DFT results

A surface Zr atom (bonded to 6 O and H; 1.4 Å below the adsorbate-free surface's top heavy atom) beside intact adsorbed SiHMe3 on clean m-ZrO2(-111) (adsorbate coverage of 0.75 per nm²) was studied in r2SCAN ΔSCF on r2SCAN+rVV10 geometries (remark: its lab check passed, but had no case like this; its calibration, in a metal, may not carry over; at best metastable, as a reacted form is lower; less sure for a transition metal in a compound), where its Zr 3d5/2 binding energy (referenced to the vacuum level of the adsorbate-free surface, calibrated to one measured line) equals 186.72 eV.

Within RPBE ΔSCF on r2SCAN+rVV10 geometries, a Zr atom (in C9H24N3Zr; bonded to 3 N, H and C, and to 2 O of the surface) of reacted Zr(NEtMe)4 (split into C9H24N3Zr (on Mo and O) and C3H8N (on Mo)) on Mo(110), with half a layer of O in threefold hollows (2×1) (coverage 0.55 per nm²) (remark: its lab check passed, but had no case like this; its calibration, in a metal, may not carry over; other products may be lower; less sure for a transition metal in a compound) is found to have an EB(Zr 3d5/2) (EF = 0, calibrated to one experimental line) of 180.42 eV.

Within PBEsol ΔSCF on r2SCAN+rVV10 geometries, a Zr atom (in a molecule with no bond to the surface; bonded to 4 N) of intact adsorbed Zr(NEtMe)4 on α-cristobalite SiO2(101) with 2.4 OSiMe3 and 2.4 OH per nm² (coverage 0.61 per nm²) (remark: its lab check passed, but had no case like this; one of several forms of this termination; its calibration, in a metal, may not carry over; less sure for a transition metal in a compound) is found to have a Zr 3d5/2 binding energy (referenced to the vacuum level of the adsorbate-free surface, calibrated to one measured line) of 184.24 eV.

A Zr atom (in C8H25N4Zr; bonded to 4 N, and to O of the surface) of reacted Zr(NMe2)4 (turned into C8H25N4Zr (with H from the slab, on O)) on OH/NH-terminated β-Si3N4(0001) with 6.0 OH nm⁻² and 6.0 NH nm⁻² (adsorbate coverage of 0.67 per nm²) was studied in HSE06 ΔSCF on r2SCAN+rVV10 geometries (remark: its lab check passed, but had no case like this; the surface is metastable, as it has a lower form; its calibration, in a metal, may not carry over; other products may be lower; less sure for a transition metal in a compound), where its Zr 3d5/2 binding energy (referenced to the vacuum level of the adsorbate-free surface, calibrated to one measured line) equals 186.35 eV.

Within r2SCAN ΔSCF on r2SCAN+rVV10 geometries, a Zr atom (bonded to 3 N and 5 C, and to Si and Ni of the surface) of intact adsorbed ZrCp(NMe2)3 on bare NiSi (010) substrate (Pnma axes, b < a, c) (adsorbate coverage of 0.44 per nm²) (remark: its lab check passed, but had no case like this; the thin slab distorts; the surface is metastable, as it has a lower form; partly dissociated, with a bond stretched by over 18%; its calibration, in a metal, may not carry over; less sure for a transition metal in a compound) is found to have an EB(Zr 3d5/2) (EF = 0, calibrated to one experimental line) of 180.88 eV.